Calculated properties

| compound | space group | case | theory | DOS within ~0.2 eV of E_F [states/eV per atom] | ⟨v_F⟩ [10⁵ m/s] | strain energy [meV atom⁻¹] | shearing stress (τ) [GPa] |
|---|---|---|---|---|---|---|---|
| ZrTaC2 | R-3m | +4.5% shear strain between [1-100] and [0001] | revTPSS | 0.282 | 7.206 | 18.22 | 10.87 |